reaction AlH(iPr-amd)* → AlH* + iPr-amd* on Co(0001), iPr-amd: N,N'-diisopropylacetamidinate
functional: harmonic transition-state theory on RPBE//rev-vdW-DF2
log10 of the forward rate constant in s⁻¹ at 200 °C: 8.4
log10 of the forward rate constant in s⁻¹ at 300 °C: 9.2
log10 of the forward rate constant in s⁻¹ at 400 °C: 9.8
base-10 logarithm of the per-site reverse rate constant in s⁻¹ at 300 °C and unit coverages: 3.8

CH3CCH(ad) → CH3CC(ad) + H(ad) on Al/Ni-terminated NiAl(110) precovered with 12.8 × 10¹⁴ Al atoms/cm², A = 0.94 nm²
functional: harmonic transition-state theory on RPBE//rev-vdW-DF2
log10 of the forward rate constant in s⁻¹ at 200 °C: -6.5
log10 of the forward rate constant in s⁻¹ at 300 °C: -3.2
log10 of the forward rate constant in s⁻¹ at 400 °C: -0.8
base-10 logarithm of the per-site reverse rate constant in s⁻¹ at 300 °C and unit coverages: 4.8
log10 of the reaction probability per gas-surface collision at 300 °C: -10.8

decomposition of adsorbed Al(N(CH3)2)F to surface-bound Al(N(CH3)2) and an adsorbed fluorine atom on the Al/Rh-terminated (110) surface of RhAl
functional: harmonic transition-state theory on r2SCAN+rVV10//rev-vdW-DF2
remark: the same calculation in rev-vdW-DF2 missed its lab check on barriers
log10 of the forward rate constant in s⁻¹ at 200 °C: 0.8
log10 of the forward rate constant in s⁻¹ at 300 °C: 3.1
log10 of the forward rate constant in s⁻¹ at 400 °C: 4.7
base-10 logarithm of the per-site reverse rate constant in s⁻¹ at 300 °C and unit coverages: 10.5

the reaction CHCHCH(O)CHCCC* + O* → CCHCH(O)CHCCC* + OH* on Ru(10-11)
functional: harmonic transition-state theory on r2SCAN+rVV10//rev-vdW-DF2
remark: the same calculation in rev-vdW-DF2 missed its lab check on barriers; a much lower path may exist
log10 of the forward rate coefficient in s⁻¹ per surface site at 200 °C, for unit coverages of the reactants: -4.6
log10 of the forward rate coefficient in s⁻¹ per surface site at 300 °C, for unit coverages of the reactants: -1.5
log10 of the forward rate coefficient in s⁻¹ per surface site at 400 °C, for unit coverages of the reactants: 0.8
base-10 logarithm of the per-site reverse rate constant in s⁻¹ at 300 °C and unit coverages: -3.8

reaction H2* + Cl* → HCl* + H* on Mo/Si-terminated tetragonal MoSi2(110)
functional: harmonic transition-state theory on rev-vdW-DF2
remark: this method missed its lab check on barriers
log10 of the forward rate coefficient in s⁻¹ per surface site at 200 °C, for unit coverages of the reactants: -1.4
log10 of the forward rate coefficient in s⁻¹ per surface site at 300 °C, for unit coverages of the reactants: 1.0
log10 of the forward rate coefficient in s⁻¹ per surface site at 400 °C, for unit coverages of the reactants: 2.6
base-10 logarithm of the per-site reverse rate constant in s⁻¹ at 300 °C and unit coverages: 11.6

decomposition of surface-bound SiF3CH3 to surface-bound CH3 and SiF3 on silicon-terminated CoSi2(111)
functional: harmonic transition-state theory on RPBE//rev-vdW-DF2
remark: the reactant is unbound in this method, so this means little
log10 of the forward rate constant in s⁻¹ at 200 °C: -14.1
log10 of the forward rate constant in s⁻¹ at 300 °C: -9.6
log10 of the forward rate constant in s⁻¹ at 400 °C: -6.5

decomposition of adsorbed CHCCHCCH to adsorbed CHCCH and adsorbed CHC on the Mo(110) surface
functional: harmonic transition-state theory on RPBE//rev-vdW-DF2
remark: the barrier may be too low, as DFT didn't follow the whole path
log10 of the forward rate constant in s⁻¹ at 200 °C: 1.3
log10 of the forward rate constant in s⁻¹ at 300 °C: 3.4
log10 of the forward rate constant in s⁻¹ at 400 °C: 4.8
base-10 logarithm of the per-site reverse rate constant in s⁻¹ at 300 °C and unit coverages: 0.3

scission of NH3* into NH2* and H* on the (100) face of the δ phase of Ni2Si terminated by Ni (axes b < a < c)
functional: harmonic transition-state theory on rev-vdW-DF2
remark: this method missed its lab check on barriers
log10 of the forward rate constant in s⁻¹ at 200 °C: -1.9
log10 of the forward rate constant in s⁻¹ at 300 °C: 0.5
log10 of the forward rate constant in s⁻¹ at 400 °C: 2.2
base-10 logarithm of the per-site reverse rate constant in s⁻¹ at 300 °C and unit coverages: 1.9
log10 of the reaction probability per gas-surface collision at 300 °C: -4.7

the reaction Hf(N(CH3)2)(NH)* → Hf(HN(CH3)2)N* on Hf/N-terminated HfN(100)
functional: harmonic transition-state theory on r2SCAN+rVV10//rev-vdW-DF2
remark: the same calculation in rev-vdW-DF2 missed its lab check on barriers; the program warned about an electronic state
log10 of the forward rate constant in s⁻¹ at 200 °C: -9.9
log10 of the forward rate constant in s⁻¹ at 300 °C: -5.7
log10 of the forward rate constant in s⁻¹ at 400 °C: -2.8
log10 k_r (s⁻¹) for the reverse reaction at 300 °C: 8.5

the reaction CH3OH* → CH2OH* + H* on Al/Co-terminated CoAl(110)
functional: harmonic transition-state theory on r2SCAN+rVV10//rev-vdW-DF2
remark: the same calculation in rev-vdW-DF2 missed its lab check on barriers; the slab's lower magnetic state isn't used
log10 of the forward rate constant in s⁻¹ at 200 °C: 7.5
log10 of the forward rate constant in s⁻¹ at 300 °C: 8.2
log10 of the forward rate constant in s⁻¹ at 400 °C: 8.7
base-10 logarithm of the per-site reverse rate constant in s⁻¹ at 300 °C and unit coverages: 2.1
log10 of the reaction probability per gas-surface collision at 300 °C: -2.3

elementary step Mo(NH3)(OH)* → MoO(NH3)* + H* on β-Mo2N(001) (Mo/N termination)
functional: harmonic transition-state theory on rev-vdW-DF2
remark: this method missed its lab check on barriers
log10 of the forward rate constant in s⁻¹ at 200 °C: 4.6
log10 of the forward rate constant in s⁻¹ at 300 °C: 6.0
log10 of the forward rate constant in s⁻¹ at 400 °C: 7.1
base-10 logarithm of the per-site reverse rate constant in s⁻¹ at 300 °C and unit coverages: -1.6

splitting of CCHCHCHCCHCHC* into CCHCHCHC* and CHCHC* on the (111) face of rhodium with preadsorbed nitrogen at 4.0 × 10¹⁴ cm⁻², A = 1.01 nm²
functional: harmonic transition-state theory on RPBE//rev-vdW-DF2
remark: the layer rearranges into a higher form than its reference, and a lower one may exist
log10 of the forward rate constant in s⁻¹ at 200 °C: 2.2
log10 of the forward rate constant in s⁻¹ at 300 °C: 4.3
log10 of the forward rate constant in s⁻¹ at 400 °C: 5.7
base-10 logarithm of the per-site reverse rate constant in s⁻¹ at 300 °C and unit coverages: 0.8

CH2(a) → CH(a) + H(a) on the (110) face of CsCl-prototype RuSi terminated by both Ru and Si
functional: harmonic transition-state theory on r2SCAN+rVV10//rev-vdW-DF2
remark: the same calculation in rev-vdW-DF2 missed its lab check on barriers
log10 of the forward rate constant in s⁻¹ at 200 °C: 10.6
log10 of the forward rate constant in s⁻¹ at 300 °C: 11.0
log10 of the forward rate constant in s⁻¹ at 400 °C: 11.3
base-10 logarithm of the per-site reverse rate constant in s⁻¹ at 300 °C and unit coverages: 11.1

the reaction CH3C(CH2)CH2* → CH3C(CH)CH2* + H* on Al/Sc-terminated Al3Sc(111)
functional: harmonic transition-state theory on RPBE//rev-vdW-DF2
log10 of the forward rate constant in s⁻¹ at 200 °C: 3.5
log10 of the forward rate constant in s⁻¹ at 300 °C: 5.1
log10 of the forward rate constant in s⁻¹ at 400 °C: 6.2
base-10 logarithm of the per-site reverse rate constant in s⁻¹ at 300 °C and unit coverages: 3.3

the reaction WF6* + SiH3* → WF5* + SiH3F* on Si-terminated tetragonal WSi2(112)
functional: harmonic transition-state theory on optB88-vdW//rev-vdW-DF2
remark: the same calculation in rev-vdW-DF2 missed its lab check on barriers; only an estimate, as no saddle converged
log10 of the forward rate coefficient in s⁻¹ per surface site at 200 °C, for unit coverages of the reactants: 4.6
log10 of the forward rate coefficient in s⁻¹ per surface site at 300 °C, for unit coverages of the reactants: 5.8
log10 of the forward rate coefficient in s⁻¹ per surface site at 400 °C, for unit coverages of the reactants: 6.6
base-10 logarithm of the per-site reverse rate constant in s⁻¹ at 300 °C and unit coverages: 5.9

CCHCHCCCH2CC + O → CCHCHCCCHCC + OH reaction with all species adsorbed on Ir(211)
functional: harmonic transition-state theory on optB88-vdW//rev-vdW-DF2
remark: the same calculation in rev-vdW-DF2 missed its lab check on barriers
log10 of the forward rate coefficient in s⁻¹ per surface site at 200 °C, for unit coverages of the reactants: -6.7
log10 of the forward rate coefficient in s⁻¹ per surface site at 300 °C, for unit coverages of the reactants: -3.4
log10 of the forward rate coefficient in s⁻¹ per surface site at 400 °C, for unit coverages of the reactants: -1.1
base-10 logarithm of the per-site reverse rate constant in s⁻¹ at 300 °C and unit coverages: -0.1

bond-breaking step that turns adsorbed CH2NC(CH3)NC into adsorbed CHNC(CH3)NC plus hydrogen adatom on Co/Si-terminated CoSi(100)
functional: harmonic transition-state theory on RPBE//rev-vdW-DF2
log10 of the forward rate constant in s⁻¹ at 200 °C: 3.8
log10 of the forward rate constant in s⁻¹ at 300 °C: 5.4
log10 of the forward rate constant in s⁻¹ at 400 °C: 6.6
base-10 logarithm of the per-site reverse rate constant in s⁻¹ at 300 °C and unit coverages: 9.1

decomposition of surface-bound RuCl2(CO)2 to surface-bound RuCl2(CO) and CO on aluminum-terminated RuAl(100)
functional: harmonic transition-state theory on optB88-vdW//rev-vdW-DF2
remark: the same calculation in rev-vdW-DF2 missed its lab check on barriers
log10 of the forward rate constant in s⁻¹ at 200 °C: 0.9
log10 of the forward rate constant in s⁻¹ at 300 °C: 3.3
log10 of the forward rate constant in s⁻¹ at 400 °C: 4.9
base-10 logarithm of the per-site reverse rate constant in s⁻¹ at 300 °C and unit coverages: 8.1

Ir(CH2CHCH2)2_ad → Ir(CH2CHCH2)(CH2CCH2)_ad + H_ad on IrSi (011) (Si-terminated, axes b < a < c)
functional: harmonic transition-state theory on optB88-vdW//rev-vdW-DF2
remark: the same calculation in rev-vdW-DF2 missed its lab check on barriers
log10 of the forward rate constant in s⁻¹ at 200 °C: 3.7
log10 of the forward rate constant in s⁻¹ at 300 °C: 5.4
log10 of the forward rate constant in s⁻¹ at 400 °C: 6.6
base-10 logarithm of the per-site reverse rate constant in s⁻¹ at 300 °C and unit coverages: 2.7

conversion of the ring species cyclo[CH2CH2CHCHCH2CHCHCH]* to cyclo[CCH2CH2CHCHCHCH2CH]* with release of H* onto Al/Ir-terminated IrAl(110)
functional: harmonic transition-state theory on RPBE//rev-vdW-DF2
log10 of the forward rate constant in s⁻¹ at 200 °C: 8.9
log10 of the forward rate constant in s⁻¹ at 300 °C: 9.6
log10 of the forward rate constant in s⁻¹ at 400 °C: 10.1
base-10 logarithm of the per-site reverse rate constant in s⁻¹ at 300 °C and unit coverages: 6.3

reaction TaF5* + AlCl2* → TaF4* + AlCl2F* on the Al-terminated Al3Ta(110) surface
functional: harmonic transition-state theory on RPBE//rev-vdW-DF2
log10 of the forward rate coefficient in s⁻¹ per surface site at 200 °C, for unit coverages of the reactants: 11.4
log10 of the forward rate coefficient in s⁻¹ per surface site at 300 °C, for unit coverages of the reactants: 11.6
log10 of the forward rate coefficient in s⁻¹ per surface site at 400 °C, for unit coverages of the reactants: 11.8
base-10 logarithm of the per-site reverse rate constant in s⁻¹ at 300 °C and unit coverages: 3.3

CH3N(C)CH2CNCH2 + O → CH3N(C)CH2CNCH + OH reaction with all species adsorbed on Ni(111)
functional: harmonic transition-state theory on r2SCAN+rVV10//rev-vdW-DF2
remark: the same calculation in rev-vdW-DF2 missed its lab check on barriers
log10 of the forward rate coefficient in s⁻¹ per surface site at 200 °C, for unit coverages of the reactants: 2.0
log10 of the forward rate coefficient in s⁻¹ per surface site at 300 °C, for unit coverages of the reactants: 4.0
log10 of the forward rate coefficient in s⁻¹ per surface site at 400 °C, for unit coverages of the reactants: 5.4
base-10 logarithm of the per-site reverse rate constant in s⁻¹ at 300 °C and unit coverages: 1.9

dissociation of Al(CH3CH(CH3)O)I* into AlI* and CH3CH(CH3)O* on Al-terminated γ-TiAl(110)
functional: harmonic transition-state theory on rev-vdW-DF2
remark: this method missed its lab check on barriers
log10 of the forward rate constant in s⁻¹ at 200 °C: 5.8
log10 of the forward rate constant in s⁻¹ at 300 °C: 7.0
log10 of the forward rate constant in s⁻¹ at 400 °C: 7.8
base-10 logarithm of the per-site reverse rate constant in s⁻¹ at 300 °C and unit coverages: 9.7

the reaction WO2(C2H5)Cl* → WO2(C2H4)Cl* + H* on W(110)
functional: harmonic transition-state theory on optB88-vdW//rev-vdW-DF2
remark: the same calculation in rev-vdW-DF2 missed its lab check on barriers
log10 of the forward rate constant in s⁻¹ at 200 °C: 2.8
log10 of the forward rate constant in s⁻¹ at 300 °C: 4.4
log10 of the forward rate constant in s⁻¹ at 400 °C: 5.6
base-10 logarithm of the per-site reverse rate constant in s⁻¹ at 300 °C and unit coverages: -0.6